Computed values

- Cs2AgRhF6 [Fm-3m]: BLYP compression modulus 41 GPa